aqueous equilibrium [Mn(H2O)6]²⁺ + C2H4O7P2⁴⁻ ⇌ [Mn(C2H4O7P2)(H2O)4]²⁻ + 2 H2O, ligand, in any protonation state: 1-hydroxyethane-1,1-diphosphonate; LC-ωPBE-D3(BJ)/SMD//B3LYP-D4 with no outer waters (remark: the same calculation in ωB97M-V/SMD missed its lab check; the method's mean absolute error on like measurements is 8.8 log units); log K for binding at 25 °C: 28.7